First-principles data

SrLa3Al2Ir2O12 in P1 / r2SCAN meta-GGA / density: 8.05 g/cm³ / energy above competing phases: 45 meV/atom / cohesive energy: 6.26 eV/atom / states at Fermi level: 0.32 per eV per atom